[r2SCAN+rVV10] Si(001)-(2×1), bare except at the reaction site, reaction GeH2* → GeH* + H* (decomposition of an adsorbed fragment; the group's H moves to a surface Si atom that is bonded to its site) bridging neighbouring atoms of two dimers in one row (Si and Si), 2.36 nm² supercell: R(H-Si) in the transition-state geometry, new bond = 1.80 Å, d(Ge–H) at the TS (bond cleaved) = 1.80 Å, lower bound on the size of the imaginary frequency along the reaction coordinate at the TS = 521 1/cm